Simulation summary

| compound | system | method | q$_{IAO}$(Hg) [e] | mean intrinsic atomic orbital charge per malonate ligand [e] | IAO charge on the water ligand [e] | partial charge on the most positive H atom from intrinsic atomic orbital analysis [e] |
|---|---|---|---|---|---|---|
| aqueous [Hg(C3H2O4)2(H2O)]²⁻ | distorted seesaw, singlet, ligand bound by 3 carboxyl O; ligand, in any protonation state: malonate | ωB97M-V/SMD//B3LYP-D4 with no outer waters | 1.42 | -1.69 | -0.04 | 0.412 |